{"compound": "oxygen interstitial close to the amorphous SiO₂/amorphous InGaZnO₄ interface", "system": "in a-InGaZnO₄, 5.7 Å from interface 1, bonded to 1 In, 1 O and 1 Zn for q = +2, to 2 Ga, 1 In and 1 Zn for q = -2", "method": "HISS", "remark": "one site in one model; includes a wider rearrangement of the stack; the defect moves or rebonds away from this site; not converged with the cell's size; its depth differs with its charge; the same calculation in HSE06 missed its lab check", "thermodynamic transition level ε(0/-2) relative to the valence band maximum of amorphous InGaZnO₄ [eV]": 2.44}